Computed values

formula; space group; system; theory; remark; result
antiperovskite Ca3NSb; -; -; r²SCAN; without LO-TO splitting; highest optical phonon frequency at Γ 326 cm-1
Ti3Nb2Cr3N8; Pm; -; r²SCAN; -; magnetization M 0.40 μ_B/atom
Co1 Fe2 Pd2; I4mm, tetragonal; -; DFT-LDA; -; magnetization M 1.59 μ_B/atom
ordered Ge2.5Si0.5N4; F-43m, cubic; +2% biaxial strain in the (111) plane; PET-MAD-S 1.6 (machine-learned potential); -; "strain energy per atom 14.52 meV/atom; half-trace of the in-plane stress tensor (compression negative) 11.69 GPa"